formula & case & functional & remark & stable charge state at the VBM of amorphous Si3N4 [e] & q at EF = E_CBM of amorphous Si3N4 [e] \\
\hline
N vacancy close to the interface between SiO2 and the underlying Si3N4 & z = 5.8 Å into a-Si3N4 (z = 0 at interface 1), bonding neighbors: 3 Si & DFT-HSE06 & one site in one model; shallow levels aren't counted; includes a wider rearrangement of the stack; probably a metastable form & 3 & -3 \\